DFT results

Compound & Symmetry & System & Functional & Remark & Result \\
\hline
rhombohedral LaAg$_{2}$Zn & R-3m & - & PET-OMat-S (machine-learned potential) & - & single-crystal elastic constant C44 16.64 GPa; ν$_{VRH}$ 0.370; longitudinal sound speed in the polycrystalline material 3.293 km/s; v$_{t}$ (polycrystal) 1.495 km/s; Θ$_{D}$ (elastic) 176.3 K \\
hexagonal KPuCO$_{5}$ & P6$_{3}$/mmc & - & LDA+U & - & maximum spin magnetic moment on a single atom 2.390 Bohr magnetons \\
cubic perovskite CsMnCl$_{3}$ & - & v$_{Cl}^{0}$ defect, supercell size: 40 atoms & PBEsol & doubtful & total spin magnetic moment of the cell 0.000 Bohr magnetons; maximum spin magnetic moment on a single atom 4.271 Bohr magnetons \\
monoclinic Au$_{5}$Sn & C2/m & - & r2SCAN & - & average nearest-neighbor distance around Au (CN = 12) 2.966 Å \\